B3LYP gives CaPtO3 [Cmcm] a bulk modulus of 157 GPa.

As measured, W (Im-3m) has a bulk modulus of 312 GPa. PET-OMAD, Reuss's bound at 300 K, on a structure that the potential relaxed and DFT didn't predicts that W (wolfram) has a bulk modulus of 291 GPa.